DFT results

Within DFT-r2SCAN, tetragonal Zr5NiZn4 [P4/mmm] (+0.8% biaxial strain in the (001) plane) is found to have a lattice constant a of 3.320 Å, a lattice constant c of 16.34 Å, a density of 7.156 g/cm³, a mean distance to the nearest neighbour of 2.850 Å, a shortest distance from Ni to its first shell of neighbours of 2.798 Å and a longest distance from Ni to its first shell of neighbours of 2.798 Å. hexagonal Ti6Bi2P [P-62m] was studied in MACE-MPA-0 (machine-learned potential), where its shear modulus (Hill average) equals 56.73 GPa, its Young's modulus (Hill average) equals 145.7 GPa, its elastic constant C11 equals 211.8 GPa, its elastic constant C12 equals 93.44 GPa, its elastic constant C13 equals 83.80 GPa and its elastic constant C33 equals 119.2 GPa. cubic ordered Mg0.5Zn0.5Sc2Se4 [F-43m] was studied in PET-OMat-S (machine-learned potential), where its volume equals 24.8 Å³ per atom. Within DD-RSH-CAM, Mg2GeO4 [I4/mmm] is found to have a calculated band gap of 5.92 eV. As measured, Mg2GeO4 (spinel, Fd-3m) has an optical gap of 5.1 eV (film, spectroscopic ellipsometry). Within DFT (LDA), tetragonal BaSr2Lu2O6 [I4/mmm] (remark: doubtful: it includes the strain energy of another functional's geometry) is found to have an energy of formation of -3.34 eV per atom. orthorhombic Cr2PtB2 [Immm] was studied in HSEsol (remark: not the ground state; doubtful), where its density of states within about 0.2 eV of the Fermi level equals 0.371 states/eV per atom. Within DFT-HSE06, cubic LiPd2In [Fm-3m] is found to have a density of states within about 0.2 eV of the Fermi level of 0.347 states/eV per atom and a mean Fermi velocity of 9.409 10⁵ m/s. beta-caesium lead bromide (-1% uniaxial strain along [100]) was studied in DFT-HSE06, where its calculated band gap equals 2.51 eV.